## Dy3Os (Pnma)
r2SCAN results
formation energy from the elements: -0.30 eV atom⁻¹

## Cu1 Ga1 Ge1 Hf1 (P4/nmm, #129)
r2SCAN results
formation energy from the elements: -0.38 eV atom⁻¹

## Ag1 S8 Sn3 Tl2 (R3m, #160)
r2SCAN+rVV10 results
formation energy from the elements: -0.40 eV atom⁻¹

## Mg₃B₇O₁₃F boracite
r2SCAN results
formation energy from the elements: -2.80 eV atom⁻¹

## Fe5 Mn1 Zr6 (Immm, #71)
r2SCAN results
formation energy from the elements: -0.03 eV atom⁻¹

## FeNb2S6 (C2/m)
r2SCAN+rVV10 results
formation energy from the elements: -0.93 eV atom⁻¹

## Sc2CoAuGa4 (Amm2)
r2SCAN results
formation energy from the elements: -0.56 eV atom⁻¹

## Bi1 C1 Ca2 La1 (P4/mmm, #123)
r2SCAN+rVV10 results
formation energy from the elements: -0.65 eV atom⁻¹